Simulation summary

Calculations on the (110) WPt4 surface in I4/m (4.4 Å film) with r²SCAN+D3(BJ)-ATM+SOC yield a density of states within about 0.2 eV of the Fermi level of 1.020 states/eV per atom.
Calculations on a (010)-oriented film of TiRu3Al2 (about 13 Å thick ({110} on the underlying cubic axes)) with GGA-PBEsol yield a density of states within about 0.2 eV of the Fermi level of 0.796 states/eV per atom.
Calculations on the (101) Mg3Au2In surface in P4/mmm (6.3 Å film) with HSE03+SOC yield a density of states within about 0.2 eV of the Fermi level of 0.422 states/eV per atom.
Calculations on the (010) Sr2Ag2Ge surface in C2/c (8.9 Å film) with SOGGA yield a density of states within about 0.2 eV of the Fermi level of 0.461 states/eV per atom.
Calculations on the (110) La4AgAl surface in P4/mmm (8.2 Å film) with HSE yield a density of states within about 0.2 eV of the Fermi level of 0.943 states/eV per atom.
Calculations on BaMg2Si2 in I4/mmm with r²SCAN+SOC yield a density of states within about 0.2 eV of the Fermi level of 0.169 states/eV per atom.
Calculations on Ti2W in I4/mmm with optB88-vdW yield a density of states within about 0.2 eV of the Fermi level of 1.726 states/eV per atom and a mean Fermi velocity of 2.641 10⁵ m/s.
With vdW-DF-cx, we obtain for the (11-20) BaPdNiGa surface in R3m (8.6 Å film) a density of states within about 0.2 eV of the Fermi level of 0.569 states/eV per atom.
Calculations on ZrAuGa in P63mc with r²SCAN+SOC yield a density of states within about 0.2 eV of the Fermi level of 0.284 states/eV per atom.
Calculations on Rh3Zn2Sb in P-3m1 with GGA-PBEsol yield a density of states within about 0.2 eV of the Fermi level of 0.552 states/eV per atom.
Calculations on the (11-20) TaWN surface in P3m1 (7.6 Å film) with vdW-DF yield a density of states within about 0.2 eV of the Fermi level of 0.646 states/eV per atom.
With r²SCAN, we obtain for Pd4Cu3Ga2 in P-3m1 a density of states within about 0.2 eV of the Fermi level of 0.222 states/eV per atom.
With LDA, we obtain for the (100) surface of SrIr2As2 in I4/mmm (4.0 Å film) a density of states within about 0.2 eV of the Fermi level of 0.935 states/eV per atom.
With optB88-vdW, we obtain for the (110) CrMn2Ni surface in P4/mmm (4.1 Å film) (remark: doubtful) a density of states within about 0.2 eV of the Fermi level of 0.754 states/eV per atom, a spin polarisation near the Fermi level of -32.54 % and a largest spin moment on one atom of 2.978 μB.
With GGA-PBEsol, we obtain for SrLaCo in Cmcm a density of states within about 0.2 eV of the Fermi level of 0.976 states/eV per atom.
With r²SCAN, we obtain for a (10-10)-oriented film of Zr6AlAs2 (about 13 Å thick (on the ordered crystal's own axes), with Sc for the outermost Zr) a density of states within about 0.2 eV of the Fermi level of 0.700 states/eV per atom.